First-principles data

formula	space group	case	theory	remark	result
clean Ru(0001) surface	-	reaction TaCl5 → TaCl4* + Cl* at a full inhibitor layer of aniline (bound by aniline → C6H6N* + ½ H2; 1.9 per nm²), less one molecule per cell,, A = 1.57 nm² per cell	r2SCAN+rVV10	not checked against measurements	ETS relative to the separated reactants -3.85 eV; activation energy Ea referenced to the adsorbed state 0.36 eV; ΔETS, inhibited minus uninhibited surface, each at its best site 0.10 eV; ΔE_rxn (separated reactants → adsorbed products) -4.76 eV
YCuPb	P63mc	r2SCAN structure	LAK	-	Fermi velocity averaged over the Fermi surface 5.90 ×10⁵ m/s
Y–Sb pair (neutral atoms, isolated)	-	zero of energy at infinitely separated atoms, lowest electronic state obtained	scalar-relativistic MP2	not checked against measurements	interatomic potential energy U(r) at r = 0.4 Å 5490.2 eV; interatomic potential energy U(r) at r = 0.45 Å 3906.9 eV; interatomic potential energy U(r) at r = 0.5 Å 2882.4 eV; interatomic potential energy U(r) at r = 0.6 Å 1673.1 eV; interatomic potential energy U(r) at r = 0.7 Å 998.6 eV; interatomic potential energy U(r) at r = 0.8 Å 599.0 eV
beta-MoSi₂	P6₂22	Bᵢ, chemical potentials referenced to the elemental phases	r2SCAN with HSE06 band edges	an unsure finite-size correction; a lower state may be missing; not checked against measurements	defect formation enthalpy with the Fermi energy at midgap 3.77 eV; preferred defect charge q with the electron chemical potential at mid-gap 3 e
cubic Sc2O3	Ia-3	F on O's site	DD-RSH-CAM	a charge may not be stable; this method missed its lab check on levels	0–0 transition energy for hole capture starting from charge state 0 6.38 eV; relaxation energy for hole capture in charge state 0 1.32 eV; average phonon energy ⟨ħω⟩ for hole trapping at a defect of charge 0 63 meV; lower-bound Huang-Rhys factor for capture of a hole by the defect with charge 0 20.9; classical hole capture barrier from the configuration coordinate diagram (initial charge 0) 4.86 eV; photoluminescence peak energy for radiative recombination of a valence-band hole with the defect in charge state 0 5.06 eV
isolated neutral Mg–Mg diatomic system	-	lowest electronic state identified	scalar-relativistic r2SCAN	-	HOMO eigenvalue at an interatomic distance of 0.35 Å -8.25 eV; HOMO eigenvalue at an interatomic distance of 0.4 Å -7.54 eV; HOMO eigenvalue at an interatomic distance of 0.45 Å -6.96 eV; HOMO eigenvalue at an interatomic distance of 0.5 Å -6.50 eV; HOMO eigenvalue at an interatomic distance of 0.6 Å -5.49 eV; HOMO eigenvalue at an interatomic distance of 0.7 Å -4.45 eV
reaction LaCl₂(g) + e⁻ → LaCl(g) + Cl⁻(g)	-	-	B2GP-PLYP-D3(BJ)//ωB97X-D3(BJ)	not checked against measurements; a ground state's spin is unsure	thermochemical threshold at 0 K 1.73 eV
a-InGaZnO₄ obtained at a quenching rate of 270 K ps⁻¹	-	In atom (neighbours O at 2.05, 2.07, 2.17, 2.24 and 2.26 Å; nearest metal Ga at 3.11 Å; 2.27 Å from the defect) at an O vacancy (charge +2; the missing O was bonded to 3 In; nearest metals In at 2.3 Å, In at 2.5 Å, In at 2.7 Å, In at 3.2 Å and Ga at 3.5 Å)	HSE06 ΔSCF on r2SCAN geometries	not checked against measurements; a learned potential made the glass; without the cell's charged background, about 0.2 eV higher per unit of positive charge	In 3d chemical shift in binding energy, referenced to the average of all In sites in the defect-free film 0.02 eV
alpha-quartz O₂Si	-	V(O), charge -1, spin 1/2, about C1 symmetry, nucleus: Si with 3 O at 1.66 to 1.70 Å and 1 Si at 2.43 Å, 2.43 Å from the atom with the most spin	PBEsol on HSE06 geometries	a lower, rearranged state exists; the isotropic part lacks core polarization	²⁹Si isotropic hyperfine coupling constant -567 MHz; axial spin-dipolar term b of the ²⁹Si A-tensor (A∥ = a_iso + 2b) -23.2 MHz
dimerized Si(100) (2×1) with a monolayer of H, one on each dimer atom	-	C atom (in C6H10; bonded to 2 C, and to Si of the surface; one of 2 alike) of reacted 3-hexyne (inserted into a surface Si-Si bond), coverage = 0.85/nm2	r2SCAN ΔSCF on r2SCAN+rVV10 geometries	not checked against measurements; other products may be lower	core-level C 1s binding-energy shift (relative to C bonded to 2 C in gaseous hexyne) -1.37 eV; initial-state part of the C 1s shift (relative to C bonded to 2 C in gaseous hexyne) 1.18 eV; final-state (screening) part of the C 1s shift (relative to C bonded to 2 C in gaseous hexyne) -2.55 eV
Ag	-	Fᵢ, ground-state configuration along the migration path	PBEsol	this method missed its lab check	diagonal component of the isotropic elastic dipole tensor, P11 = P22 = P33 (positive for lattice expansion) 12.5 eV
amorphous 2:1:2 indium-gallium-zinc oxide	-	Zn atom (bonded to 4 O; 3.72 Å from the defect) at an O vacancy holding two H (charge 0; as two H on metals; the missing O was bonded to 2 In and 2 Zn; nearest metals In at 2.2 Å, In at 2.2 Å, Zn at 2.6 Å, Zn at 3.1 Å and In at 3.7 Å)	r2SCAN	not checked against measurements; a learned potential made the glass; with the core hole its sign may differ	initial-state contribution to the Zn 1s binding energy shift from the average over Zn atoms in the defect-free film 0.60 eV; Zn 1s binding energy shift without final-state effects, relative to the same atom in the absence of the defect 0.13 eV
slab model of the monoclinic HfO₂ (111) surface (P21/c, free-standing, 8 cation layers)	-	49 Å² surface cell, 4 H₂O added to each of the top and bottom faces	r2SCAN+rVV10	this method missed its lab check	surface energy per unit area (mean of both faces, relative to the crystal and free H2O at 0 K) -0.16 J m⁻²; ΔE per adsorbed H₂O with respect to the clean film (negative when adsorption is favored) -1.430 eV
O-covered Ir(111) (0.25 ML, fcc sites, 2×2)	-	intact adsorbed AlMe2Cl, coverage = 0.98/nm2	r2SCAN on r2SCAN+rVV10 geometries	at best metastable, as a reacted form is lower	Φ (with adsorbate) 5.65 eV
fluorinated rutile SnO2(110), with 4.7 terminal F and 4.7 bridging F per nm²	-	etch step *SnF + *O + HF(g) + HF(g) → *SnF-F + *O-H + HF(g) (HF splitting its H-F bond over SnF and O, with a second HF as the proton's relay), simulation cell of 1.29 nm²	r2SCAN+rVV10	not checked against measurements; other bonds change too; sensitive to the slab's thickness; the product isn't quite the equation's	ΔE_rxn with reactants and products at infinite separation 0.95 eV; energy of reaction from infinitely separated reactants to surface-bound products prior to desorption 0.26 eV; desorption energy E_des of the volatile product 0.69 eV
gas-phase reaction Ru(C2H5)Cp(CO)2 + Si(NH2)4 → Ru(NH2)Cp(CO)2 + Si(NH2)3(CH2CH3)	-	second reactant: a molecular model of an amino group; surface modeled: silicon nitride	ωB97M-V//ωB97X-D3(BJ)	another of the model's groups binds in the highest saddle, which may lie too low	Eckart transmission coefficient for the highest-energy transition state at 100 °C 1; Eckart transmission coefficient for the highest-energy transition state at 200 °C 1; Eckart transmission coefficient for the highest-energy transition state at 300 °C 1; Eckart transmission coefficient for the highest-energy transition state at 400 °C 1
In₂O₃ (Ia-3) at a substitutional Al doping level of 1.9×10²¹/cm³ (6.25% of In positions)	-	neutral dopant in a periodic supercell, site coordinated by 6 O, undoped r2SCAN lattice parameters, site symmetry -3, without SOC	TASK on r2SCAN geometries	not checked against measurements; another form is close in energy, and other methods may prefer it	number of mobile carriers per dopant in the bands of the host 0.00
Nb	Im3̄m	N–vacancy complex, equilibrium vacancies, 1 bar NH₃ + 1 bar H₂, compound formation excluded	PBEsol on rescaled r2SCAN geometries	not checked against measurements; beyond the dilute limit, so only a formal value	log10 of the nitrogen solubility (atoms per host atom) at 800 °C -0.7
La,Ti-codoped polar orthorhombic (Pca2_1) HfO₂ with La on 12.5% and Ti on 6.25% of the cation sites and compensating vacancies on 3.12% of the O sites	-	stress-free cell, one SQS of composition Hf₂₆La₄Ti₂O₆₂, uniform +P to -P reversal, polar ↔ spacer layers	HSE06 on r2SCAN+rVV10 geometries	not checked against measurements; the polar phase is strongly distorted; probably an upper bound; the band's highest image may be no saddle	polarization switching barrier 27.3 meV per formula unit
gaseous HfCl(NEt2)	-	name: chloro(diethylamido)hafnium	ωB97M-V//ωB97X-D3(BJ)	not checked against measurements; the spin-orbit correction may lower a closed shell slightly too much	AIE (cation rearranges) 6.16 eV
[Ru(C₃H₄N₂)(OH)(H₂O)₄]²⁺(aq)	-	octahedral, doublet, ligand bound by 1 ring N, protonated at ring N; ligand, in any protonation state: pyrazole	B3LYP-D4/C-PCM with no outer waters	-	length of the O–H bond to the most positive H atom 0.974 Å; ZPE correction 500.1 kJ/mol; Ru coordination number 6
Rh(111) with 4.0 F per nm² on its terrace	-	etch step *RhF + *F → RhF2(g) (the Rh is an adatom, and takes F from the terrace), 0.99 nm² cell	rev-vdW-DF2//r2SCAN+rVV10	not checked against measurements; its electronic state is in doubt; r2SCAN+rVV10's magnetism here may be an artefact; the open-shell product is less sure	ΔE_rxn including desorption of the products 2.89 eV; desorption energy of the volatile product 3.20 eV; product desorption energy from the most stable adsorption geometry found 3.32 eV
gaseous SOF4	-	name: thionyl tetrafluoride	r2SCAN-D4//ωB97X-D3(BJ)	not checked against measurements	first vertical ionization energy 12.86 eV; ionization energy (adiabatic) 11.93 eV; anion vertical detachment energy 4.36 eV
the gas-phase dissociation Nb(OH)3⁺ → Nb(OH)2 + OH⁺	-	-	ωB97M-V//ωB97X-D3(BJ)	not checked against measurements	0 K dissociation energy 11.22 eV